First-principles data

1. HgPbBaO$_2$I$_2$ (Cm, #8): HSE06 CBM effective mass 0.73 m0
2. NaCdAsO4 (I-4), on the lattice of NaZnAsO4: r²SCAN CBM effective mass 0.41 m0
3. CsScSe2 (C2/c): SOGGA CBM effective mass 1.43 m0
4. Ti$_2$ScNaO$_6$ (R3, #146): TASK (remark: doubtful) CBM effective mass 1.57 m0
5. delafossite copper aluminum oxide (R-3m, #166), +2% uniaxial strain along [0001]: GGA-PBEsol CBM effective mass 0.64 m0
6. GaCd$_2$LiS$_4$ (I-4, #82), +4.5% biaxial strain in the (001) plane, other dimensions held: HSE06 CBM effective mass 0.22 m0
7. 4H-SiC (P63mc), +3% shear strain between [1-100] and [11-20]: r²SCAN CBM effective mass 0.34 m0; vs experiment: unstrained SiC (4H, P63mc): electron mass = 0.36 m_e (300 K)
8. strontium sulfite (P2$_1$/m, #11): LDA CBM effective mass 1.03 m0